Calculated properties

| Compound | Space group | System | Method | Remark | Result |
|---|---|---|---|---|---|
| interstitial H in amorphous In-Ga-Sn oxide (In:Ga:Sn = 4:1:1) | - | mean over sites | HISS | a learned potential made the glass; not checked against measurements; some of its traps are shallow in r2SCAN, and may ionise in a larger cell | E(OH beside 2 trapped e⁻) − E(hydride) at charge -1 -0.39 eV |
| clean (10-10) surface of GaN | - | surface Ga atom (bonded to H and 3 N; 0.1 Å above the adsorbate-free surface's top heavy atom) beside reacted GeH4 (split into GeH3 (on N) and H (on Ga)), coverage 1.01 per nm² | r2SCAN ΔSCF on r2SCAN+rVV10 geometries | its lab check passed, but had no case like this; other products may be lower | Ga 2p3/2 relative binding energy (substrate line set to zero) 0.38 eV; initial-state Ga 2p3/2 chemical shift referenced to the substrate signal 0.22 eV; final-state term of ΔEB(Ga 2p3/2) relative to the substrate peak 0.16 eV |
| initially bare ZrN(100), after adsorbing 2.4 Br per nm² | - | reaction 1/2 Br2(g) → Br(surface), 0.84 nm² cell | r2SCAN+rVV10 | not checked against measurements | integral reaction energy at this coverage, averaged from zero coverage -3.11 eV; avg. reaction energy, initial coverage 1.2 nm⁻², final coverage as stated -2.99 eV |
| monoclinic HfO2 | P21/c | Ag on Hf's site, charge +2, spin 1/2, about C1 symmetry, nucleus: Hf with 7 O at 2.01 to 2.28 Å, 2.2 Å from the atom with the most spin, mean of 2 alike | r2SCAN on HSE06 geometries | - | spin-up minus spin-down electron count in the atom's Voronoi cell -0.010 electrons |
| first intermediate species in the mechanism by which HF2⁻ splits the Si–O linkage of Si(OSiH3)(OH)2–OSiH3 (a molecular cluster model of SiO2) in water | - | 6 further explicit waters, etchant at 1 mol/L, associative path; at this point: adduct | ωB97M-V/SMD//B3LYP-D4 | - | Wiberg bond index (WBI) for the Si-O bond to the departing group 0.58; IAO charge on the central Si atom 1.88 e; leaving-oxygen IAO charge -1.04 e; Wiberg index of the Si–F bond just formed 0.41 |
| the gas-phase dissociative ionization e⁻ + TaCl4(NMe2) → TaCl4 + NMe2⁺ (rearranged) + 2 e⁻ | - | - | B2GP-PLYP-D3(BJ)//ωB97X-D3(BJ) | not checked against measurements | thermodynamic threshold (T = 0 K) 9.19 eV |
| α-Al2O3 | R-3c | C on O's site next to La on Al's site, charge -1, spin 1/2, about C1 symmetry, nucleus: La with 7 O at 2.15 to 3.03 Å and 1 C at 2.32 Å, part of the defect, 2.32 Å from the atom with the most spin | PBEsol on HSE06 geometries | the isotropic part lacks core polarization | ¹³⁹La isotropic hyperfine coupling constant 541 MHz; b(¹³⁹La) (A∥ = a_iso + 2b) 66.6 MHz |
| W(110) surface under thermal ALD of W with WCl5 and 1,3-cyclohexadiene supplied in turn | - | doses: 10 Pa for 2 s then 100 Pa for 10 s, with 5 s purges, chd: 1,3-cyclohexadiene | a mean-field microkinetic model on r2SCAN+rVV10//rev-vdW-DF2 (worse than guessing on published processes) | this model missed its lab check; no growth of W, with solid WCl2 favoured; that may be false, as this functional puts deposition too far uphill | net W loading per cycle at T = 300 °C 0.00 atoms/nm² |
| amorphous In-Zn-O with In:Zn = 5:1 | - | O atom (bonded to 4 In; 2.80 Å from the defect) at an O vacancy (charge 0; the missing O was bonded to 3 In and 1 Zn; nearest metals In at 2.0 Å, In at 2.2 Å, In at 2.5 Å, Zn at 3.3 Å and In at 3.5 Å) | DFT-r2SCAN | such values missed their lab check; a learned potential made the glass; it may ionize in a larger cell | NQCC C_Q for ¹⁷O -1.97 MHz; asymmetry parameter η of the electric field gradient tensor 0.79 |
| polar Pca2₁ HfO2 with cation-site Y and anion-site H fractions of 3.12% and 1.56% respectively | - | stress-free, one quasi-random Hf31YO63H cell | DFT (LDA) | not checked against measurements | average high-frequency dielectric constant ε∞ 5.14 |
| CH3CCH3 adsorbate on Al/Cu-terminated θ-phase CuAl2(101) | - | - | rev-vdW-DF2 | - | nearest-neighbour C_ads–Al_surf distance 1.99 Å; nearest-neighbour C_ads–Cu_surf distance 2.07 Å; maximum C-H bond length within the adsorbate 1.11 Å; maximum C–C bond distance in the adsorbate 1.52 Å |
| monoclinic O2Zr | - | indium-on-zirconium substitution (In_Zr), charge 0, spin 1/2, about C1 symmetry | DFT-HSE06 | a lower, rearranged state exists | total spin population on the In atoms 0.00 electrons; total spin population on the O atoms 1.03 electrons; total spin population on the Zr atoms -0.04 electrons |
| gaseous IMe | - | name: 1,3-dimethylimidazol-2-ylidene | G0W0@ωB97X-D3(BJ)//ωB97X-D3(BJ) | not checked against measurements | negative of the energy of occupied level 15 relative to vacuum, counted from the highest, degenerate levels grouped 22.2 eV; negative of the energy of occupied level 16 relative to vacuum, counted from the highest, degenerate levels grouped 23.0 eV; negative of the energy of occupied level 17 relative to vacuum, counted from the highest, degenerate levels grouped 24.5 eV; negative of the energy of occupied level 18 relative to vacuum, counted from the highest, degenerate levels grouped 28.1 eV; negative of the energy of occupied level 19 relative to vacuum, counted from the highest, degenerate levels grouped 30.9 eV |
| one O atom on free-standing monolayer 1H-MoS2 with one S vacancy in the upper face | - | at the transition state for passing through | r2SCAN+rVV10 | bonds of the sheet break open; the guest pulls one of the sheet's atoms from its place | out-of-plane height above the sheet mid-plane -1.24 Å; q_Bader(O) -1.17 e; m_O within the PAW augmentation sphere 0.19 μ_B; nearest-neighbor distance from guest O to sheet S 1.67 Å; nearest-neighbor distance from guest O to sheet Mo 2.05 Å; maximum displacement of the membrane atoms 1.12 Å |
| ceria (CeO2) | Fm-3m | Re on Ce's site | DD-RSH-CAM | this charge state isn't settled | minimum Re–O interatomic distance in charge state +3 1.73 Å; rhenium displacement from the lattice site in the +3 charge state 0.05 Å; minimum Re–O interatomic distance in charge state +2 1.80 Å; rhenium displacement from the lattice site in the +2 charge state 0.21 Å; minimum Re–O interatomic distance in charge state +1 1.87 Å; rhenium displacement from the lattice site in the +1 charge state 0.16 Å |
| C | Fd-3m | Zn on C's site, charge 0, spin 1, about C2v symmetry, nucleus: C with 4 C at 1.50 to 1.56 Å, 1.5 Å from the atom with the most spin, mean of 2 alike | DFT-HSE06 | - | isotropic ¹³C hyperfine coupling constant -6.30 MHz; dipolar ¹³C hyperfine coupling constant T (A∥ = a_iso + 2T) 1.29 MHz; spin-up minus spin-down electron count in the atom's Voronoi cell 0.011 electrons; atomic s spin population ρs (PAW sphere) -0.002 electrons; p-projected spin magnetization within the atom's PAW sphere 0.001 electrons |
| YAG (Al5O12Y3) | - | bromine-on-oxygen substitution (Br_O) | DFT-HSE06 | a lower state may be missing; a charge may not be stable; the carriers may be the host's own; the host's gap may be too narrow; this method missed its lab check | acceptor level (0/-) above Ev 5.96 eV; acceptor level (0/-) below Ec 0.33 eV |
| pre-reactive complex for the protonolysis reaction NiCl2 + H2O2 → Ni(OOH)Cl + HCl in the gas phase | - | triplet | ωB97M-V//ωB97X-D3(BJ) | not checked against measurements | H_rel (298 K, separated reactants as zero) -79.9 kJ/mol |
| H-decorated V_N near the interface between SiO2 and the polar GaN surfaces | - | 1.3 Å into the GaN from interface 1, the Ga face, (0001), of GaN against SiO2 | DFT-r2SCAN | one site in one model; a metastable level in HSE06; includes a wider rearrangement of the stack; its depth differs with its charge; the same calculation in HSE06 missed its lab check | E(+2/+1) − EV, with EV of GaN 1.97 eV; E(+1/0) − EV, with EV of GaN 0.80 eV |
| the gas-phase protolysis NbCp(CO)4 + HCOOH → Nb(HCOO)(CO)4 + CpH | - | - | PBE0-D3(BJ)//ωB97X-D3(BJ) | the same calculation in ωB97M-V missed its lab check on activation energies | Δ‡H at 298 K (singlet PES, referenced to separated reactants) 139.7 kJ/mol |
| In-Ga-Zn oxide (amorphous, 2:1:3 metal atomic ratio) | - | In atom (bonded to 6 O; 3.89 Å from the defect) at interstitial H (charge +1; as a hydroxyl; nearest metals Zn at 2.5 Å, Zn at 2.5 Å, Zn at 2.6 Å, In at 2.7 Å and In at 3.2 Å) | DFT-r2SCAN | not checked against measurements; a learned potential made the glass; includes a lasting rearrangement of the glass; without the cell's charged background, about 0.2 eV higher per unit of positive charge; with the core hole its sign may differ | initial-state ΔBE(In 1s) vs. the In mean in the defect-free film 0.38 eV; initial-state ΔBE(In 1s) vs. the same atom without the defect 0.21 eV |
| orthorhombic zirconium silicide ZrSi2 | Cmcm | gold-on-zirconium substitution (Au_Zr), rich limits set by the pure elements or spontaneous vacancies, ignoring other compounds | RPBE on r2SCAN geometries | not checked against measurements | defect formation energy of dissolved Au, Zr-rich chemical potentials, bulk Au reference 3.57 eV; defect formation energy of dissolved Au, Si-rich chemical potentials, bulk Au reference 1.91 eV |
| triclinic ordered GeSe0.25S0.75 | P-1 | iridium-on-germanium substitution (Ir_Ge), an ordered alloy, on the 2i site with 2 S + 1 Se neighbours at a mean 2.48 Å | G0W0@r2SCAN + r2SCAN+rVV10 relaxation energies | spin-orbit coupling matters here, and is left out; less sure for a partly filled d or f shell; a charge may not be stable; not converged with the cell's size; not checked against measurements | donor level (+/0) above Ev 0.72 eV; acceptor level (0/-) above Ev 0.81 eV; double acceptor level (-/2-) above Ev 1.29 eV; triple acceptor level (2-/3-) above Ev 1.33 eV |
| the reaction Si2Cl6* → 2 SiCl3* on Si-terminated CoSi2(111) precovered with 8.1 Cl per nm² | - | 1.12 nm² cell | harmonic transition-state theory on optB88-vdW//rev-vdW-DF2 | the same calculation in rev-vdW-DF2 missed its lab check on clean surfaces' barriers; the barrier may be too high, as the path starts above the reactants' lowest state; the layer rearranges into a higher form than its reference, and a lower one may exist; only an estimate, as no saddle converged; may be too fast, as any rise to the separated fragments isn't counted; further bonds break past the saddle | decadic logarithm of the reactive sticking coefficient at 300 °C in the absence of blocking by the layer -52.6 |